GaScCs2Te4 (C2) by PBEsol => transverse speed of sound in a polycrystal 1.137 km/s, elastic Debye temperature 109.9 K
Ti3TaCN (Imm2) by AM05 => theoretical band gap 0.00 eV
Al4N3P (Cm), shear strain of +1.5% between the [010] and [100] directions by DD-RSH-CAM => theoretical band gap 1.49 eV
CuAgCaSi2 (I-4m2), at p = 4.5 GPa by HISS => theoretical band gap 0.00 eV